Computed values

intrinsic fault in the (111) stacking of a random fcc Ag0.917In0.083 alloy, neglecting segregation; r²SCAN (remark: rough); fault-normal dilatation: 0.02 Å
hexagonal AlN [P63mc], (0001) I1 intrinsic stacking fault, n = 2×10²⁰ cm⁻³; r²SCAN; excess volume per unit fault area, ΔV/A: 0.025 Å
cubic InAs [F-43m], antiphase boundary with (110) as its boundary plane, after in-plane rigid-body translation from the ideal structure, hole concentration 2×10²⁰ cm⁻³; r²SCAN; excess volume per unit fault area, ΔV/A: 0.032 Å
(111) intrinsic SF in a zincblende Zn0.75Cd0.25Se mixed crystal with randomly distributed alloy atoms, neglecting segregation; r²SCAN; fault-normal dilatation: 0.016 Å
fault with slip vector ½ × 1/6[11-2] on (111) in a random fcc Al0.667Zn0.333 alloy, neglecting segregation; r²SCAN (remark: rough); fault-normal dilatation: 0.09 Å
cubic ZnS [F-43m], (111) ISF; r²SCAN; excess volume per unit fault area, ΔV/A: 0.019 Å; potential energy offset for electrons across the fault, cation-face side minus anion-face side: 0.022 eV
InP [P63mc], I3 (T2) stacking fault on (0001); r²SCAN; excess volume per unit fault area, ΔV/A: -0.018 Å; potential energy offset for electrons across the fault, cation-face side minus anion-face side: -0.031 eV
hexagonal GaN [P63mc], (0001) intrinsic stacking fault with ...ABABCACA... stacking, hole concentration 2×10²⁰ cm⁻³; r²SCAN; excess volume per unit fault area, ΔV/A: 0.009 Å
hexagonal Y [P63/mmc], (0001) I1 intrinsic stacking fault; r²SCAN (remark: rough); excess volume per unit fault area, ΔV/A: 0.06 Å
tetragonal MoSi2 [I4/mmm], stacking fault on the (110) plane, displacement 1/4[1-11], 3% out-of-plane tensile strain, constant-stress work term included; r²SCAN (remark: rough); excess volume per unit fault area, ΔV/A: -0.05 Å
AlAs [F-43m], coherent twin boundary on (111), a rotation twin, with 2×10²⁰ free holes per cm³; r²SCAN; excess volume per unit fault area, ΔV/A: 0.016 Å
cubic Rh [Fm-3m], four-layer hexagonal inclusion on (111), both interfaces combined; r²SCAN (remark: rough); excess volume per unit fault area, ΔV/A: 0.00 Å
cubic SiC [F-43m], antiphase boundary with (110) as its boundary plane, laterally shifted from the ideal geometry, 3% out-of-plane compression, constant-stress work term included; r²SCAN; excess volume per unit fault area, ΔV/A: 0.077 Å
cubic GaSb [F-43m], antiphase boundary with (110) as its boundary plane, in-plane biaxial strain of −2% (negative = compressive); r²SCAN; excess volume per unit fault area, ΔV/A: 0.015 Å
hexagonal Hf [P63/mmc], (0001) intrinsic stacking fault with ...ABABCACA... stacking, ε_⊥ = −3% (tension positive), energies as enthalpies at the resulting constant normal stress; r²SCAN (remark: rough); excess volume per unit fault area, ΔV/A: 0.10 Å
NbC [Fm-3m], coherent twin boundary through the anions on (111); r²SCAN (remark: rough); excess volume per unit fault area, ΔV/A: 0.16 Å